Ca2AgGa7 (P-4m2, no. 115); r2SCAN meta-GGA; mass per unit volume: 5.67 g/cm³; E_compound − E_competing phases: -2 meV/atom; cohesive energy (E_coh): 3.11 eV/atom; electronic DOS g(EF): 0.23 per eV per atom
Ca4MgZn(AsO4)4·4H2O (P-1, no. 2); r2SCAN meta-GGA; mass per unit volume: 3.68 g/cm³; E_compound − E_competing phases: -1 meV/atom; cohesive energy (E_coh): 4.52 eV/atom
KAlSb4 (Pnma); r2SCAN+rVV10; mass per unit volume: 4.66 g/cm³; E_compound − E_competing phases: -20 meV/atom; cohesive energy (E_coh): 2.95 eV/atom
Fe3Pd5 (Cmmm, no. 65); r2SCAN meta-GGA; mass per unit volume: 10.32 g/cm³; E_compound − E_competing phases: 19 meV/atom; cohesive energy (E_coh): 4.45 eV/atom; electronic DOS g(EF): 0.61 per eV per atom
LaIn4 (Imma, no. 74); r2SCAN meta-GGA; mass per unit volume: 7.43 g/cm³; E_compound − E_competing phases: 6 meV/atom; cohesive energy (E_coh): 3.18 eV/atom; electronic DOS g(EF): 0.43 per eV per atom
Li3Ti2V3O10 (P-1, no. 2); r2SCAN+U; mass per unit volume: 3.91 g/cm³; E_compound − E_competing phases: 45 meV/atom
Ni2BeSi (Fm-3m, no. 225); r2SCAN meta-GGA; mass per unit volume: 6.55 g/cm³; E_compound − E_competing phases: -26 meV/atom; cohesive energy (E_coh): 4.96 eV/atom; electronic DOS g(EF): 0.39 per eV per atom
Sr3Hg2 (P4/mbm); GGA-PBEsol; mass per unit volume: 6.32 g/cm³; electronic DOS g(EF): 0.82 per eV per atom